Calculated properties

Crystal; Space group; System; Theory; Remark; Result
Zn2OSe; I-42d; S substituting for Se, 1 in 8; DFT-HSE06; -; "computed widest gap near the Fermi level 1.919 eV; computed gap between filled and empty levels 1.919 eV"
Cd4ZnS4Te; R3m; Al substituting for Cd (site 4 of 4), 1 in 16; r2SCAN+D4; -; substitution energy 0.13 eV
Ce4N2Se3; C2/c; (010) surface, 9.9 Å film; DFT-PBEsol; -; "density of states within about 0.2 eV of the Fermi level 2.872 states/eV per atom; spin polarisation near the Fermi level 89.14 %; largest spin moment on one atom 0.730 μB"
ZnIr2Sn2(11-20) surface; #164; 8.7 Å film; DFT-PBEsol; -; density of states within about 0.2 eV of the Fermi level 0.510 states/eV per atom
PbGaF5; C2/c; -; DFT-PBEsol; -; mean electron effective mass 0.56 m_e
Ge13Si; #146; Sn atom occupying a Ge lattice site (site 5 of 5), 1 in 52; DFT-HSE06; -; "computed widest gap near the Fermi level 0.782 eV; computed gap between filled and empty levels 0.782 eV"
RbKCa2Sb2; #99; neutral Rb-site vacancy, 24-atom cell; SOGGA11; doubtful; "net spin moment of the cell 0.005 μB; largest spin moment on one atom 0.000 μB"
Cr2Ag2SbS6; C2/m; (010) surface, 5.4 Å film; DFT-r2SCAN; -; largest spin moment on one atom 2.711 μB
Sc2Te3(0 1 0) surface; #11; 8.1 Å film; DFT-r2SCAN; -; ionization energy 5.69 eV
Y15RuO24; #148; -; DFT-HSE06; -; "computed gap between filled and empty levels 2.477 eV; largest spin moment on one atom 0.886 μB"
LuFeNO; #123; -; DFT-PBEsol; -; bulk modulus 175 GPa
SrRuAgP; P4/nmm; neutral Sr vacancy, 32-atom cell, from the pure elements; PET-OMAD-S (machine-learned potential); -; formation energy 2.56 eV
MgAgSn; F-43m; neutral Mg-on-Ag antisite, 24-atom cell, from the pure elements; SevenNet-l3i5 (machine-learned potential); -; formation energy 0.42 eV
In5NAs3Sb(11-20) surface; #160; 6.3 Å film; DFT-HSE06; doubtful: it includes the strain energy of another functional's geometry; surface energy 0.39 J/m2
Pb4S2SeTe; #2; neutral Se-site vacancy, 32-atom cell, from the pure elements; DFT-r2SCAN; -; formation energy 2.54 eV
Sc4As3S; #65; Lu atom occupying a Sc lattice site (next to 4 As and 2 S), 1 in 16; DFT-r2SCAN; -; "lattice constant a 7.669 Å; lattice constant b 10.86 Å; lattice constant c 3.837 Å; mean distance from the doped site to its 6 nearest neighbours 2.749 Å; change in volume per atom 0.729 %"